Calculated properties

We ran r²SCAN on amorphous Zr50Si40Sc10 oxide (remark: a learned potential made the glass) and found that its total dielectric constant (electronic + ionic) is 13.9.

When Sn-Ga-Zn-O glass (cation ratio Sn:Ga:Zn = 46:35:19) is calculated with r²SCAN (remark: a learned potential made the glass), the total dielectric constant (electronic + ionic) is 13.9.

When (Ti0.68Hf0.2Te0.12)O2 glass is calculated with r²SCAN (remark: a learned potential made the glass), the total dielectric constant (electronic + ionic) is 26.7.

When In-Mg-Si-O glass (cation ratio In:Mg:Si = 56:26:18) is calculated with r²SCAN (remark: a learned potential made the glass), the total dielectric constant (electronic + ionic) is 11.7.

When amorphous Hf72Sr13Ti8Al7 oxide is calculated with r²SCAN (remark: a learned potential made the glass), the total dielectric constant (electronic + ionic) is 18.0.

We ran r²SCAN on Zr-doped Al2O3 glass (13 cation % Zr) (remark: a learned potential made the glass) and found that its total dielectric constant (electronic + ionic) is 10.3.

When amorphous Hf53La38Zr9 oxide is calculated with r²SCAN (remark: a learned potential made the glass), the total dielectric constant (electronic + ionic) is 21.7.

We ran r²SCAN on amorphous Zn50Al28Sn15Ga7 oxide (remark: a learned potential made the glass) and found that its total dielectric constant (electronic + ionic) is 11.6.

When Mg-doped SiO2 glass (15 cation % Mg) is calculated with r²SCAN (remark: a learned potential made the glass), the total dielectric constant (electronic + ionic) is 4.41.

When Al/In-doped ZnO glass (12 cation % Al and 12 cation % In) is calculated with r²SCAN (remark: a learned potential made the glass), the total dielectric constant (electronic + ionic) is 11.8.

We ran r²SCAN on Si35.8Y4.4O22.7N37 glass (remark: a learned potential made the glass) and found that its total dielectric constant (electronic + ionic) is 8.35.

When Ta-Ti-O glass (cation ratio Ta:Ti = 70:30) is calculated with r²SCAN (remark: a learned potential made the glass), the total dielectric constant (electronic + ionic) is 22.8.